vanadium disulfide, 2D sheet, bilayer, one layer rotated by 180°, S directly above V; PBE+D3(BJ); average DOS within approximately ±0.2 eV of the Fermi level: 0.379 states/eV per atom; spin polarization around the Fermi energy: -21.06 %; largest local magnetic moment (spin contribution): 0.809 μ_B; bilayer binding energy: 0.544 J/m²
PtSeTe, sheet, two layers, parallel, Te over Te; PBE; average DOS within approximately ±0.2 eV of the Fermi level: 0.205 states/eV per atom
ordered PtS$_{0.5}$Te$_{0.5}$, 2D sheet, bilayer, one layer rotated by 180°, S directly above Pt; PBE+D3(BJ); average DOS within approximately ±0.2 eV of the Fermi level: 0.541 states/eV per atom; bilayer binding energy: 0.824 J/m²
TaS2, sheet, two layers, turned 180°, S over S; LDA; average DOS within approximately ±0.2 eV of the Fermi level: 0.534 states/eV per atom
TiSe2, sheet, two layers, parallel, Se over Se; LDA; average DOS within approximately ±0.2 eV of the Fermi level: 0.295 states/eV per atom
HfSTe, 2D sheet, bilayer, parallel stacking, Te over Hf; PBE+D3(BJ); average DOS within approximately ±0.2 eV of the Fermi level: 0.218 states/eV per atom; bilayer binding energy: 0.380 J/m²
MgSiS$_3$, 2D sheet; LDA; average DOS within approximately ±0.2 eV of the Fermi level: 0.328 states/eV per atom
tantalum diselenide, 2D sheet; LDA; average DOS within approximately ±0.2 eV of the Fermi level: 0.817 states/eV per atom